r²SCAN run on ErAu on Ge(111) finished: interface energy = 0.03 J/m²
r2SCAN+rVV10 run on P63/mmc La(0001) on P-3m1 MgBr2(0001) finished: shortest distance across = 3.52 Å, interface dipole = 0.93 eV
r²SCAN run on P in place of Si at the interface of Ti3SiC2(0001) on 4H-SiC(0001), 0.76×10¹⁴ per cm² (remark: the reference site may not be converged; an idealized interface; this method failed its lab check on Si and Ge) finished: segregation energy (from the interior of 4H-SiC) = -1.42 eV, segregation energy (from the interior of Ti3SiC2) = 1.30 eV
r2SCAN with HSE06 band edges run on film of PtSn on GaAs(001) (remark: this method failed its lab check) finished: electron barrier = 0.76 eV, hole barrier = 0.47 eV
r2SCAN+rVV10 with HSE06 band edges run on GaSb(110) (F-43m) on a CdSe(110) (F-43m) substrate finished: valence offset (film less substrate) = 1.42 eV
r2SCAN+rVV10 run on La(001) bonded to TiN(110) finished: work of separation = 2.99 J/m², work of adhesion (at most twice the metal's surface energy) = 1.68 J/m², contact angle = 0 degrees, spacing = 2.02 Å
r2SCAN+rVV10 with HSE06 band edges run on Na(110) bonded to SrO-terminated SrTiO3(001) finished: electron barrier = 0.28 eV
r2SCAN with HSE06 band edges run on film of ZrTe3 on InGaAs2(001) (remark: this method failed its lab check) finished: electron barrier = 0.01 eV, hole barrier = 0.50 eV
r2SCAN+rVV10 with HSE06 band edges run on Fm-3m Cs2ZrCl6(110) on F-43m ZnTe(110) finished: valence offset (film less substrate) = -2.81 eV, conduction offset (film less substrate) = 0.08 eV
HSE06 run on interstitial sodium impurity at the film-substrate interface of Si0.5Ge0.5 on Si(001), 1.69 x 10^14 cm^-2 (remark: the alloy is an ordered stand-in) finished: energy relative to the main interface site (as an interstitial, in the interior of Si) = 0.21 eV, energy relative to the main interface site (as an interstitial, in the interface) = 0.00 eV, energy relative to the main interface site (as an interstitial, in the interior of Si0.5Ge0.5) = -0.03 eV
r²SCAN run on Pt(001) contact on GaAs(001) with As replaced by Te at the interface, 1.56 x 10^14 cm^-2 (remark: a lone dopant may differ; an idealized interface; this method failed its lab check on Si and Ge) finished: shift of the electron barrier (doped less clean) = 0.01 eV
r²SCAN run on film of HfN on InGaP2(001) finished: interface energy = 0.98 J/m²
r2SCAN+rVV10 run on Cu(001) bonded to ε-TaN-structured TaN(10−11) finished: work of separation = 2.75 J/m², work of adhesion (at most twice the metal's surface energy) = 2.75 J/m², contact angle = 69 degrees, spacing = 1.60 Å
r2SCAN+rVV10 run on ZrO2(100) (P42/nmc)/CaGeN2(100) (I-42d) junction finished: work of separation = 2.13 J/m², shortest distance across = 2.12 Å, interface dipole = -0.55 eV
a dielectric-dependent hybrid with spin–orbit coupling run on BaHf0.25Ti0.75O3/BiScO3 interface (substrate: GdScO3(001)) (remark: this method failed a lab check: barrier for electrons) finished: electron barrier from the first layer into the second = 1.040 eV
r²SCAN run on crystalline TiZrN2 on amorphous HfSiO4 with 7 O/nm² between them (remark: a learned potential made the glass) finished: work function of the parted electrode = 4.563 eV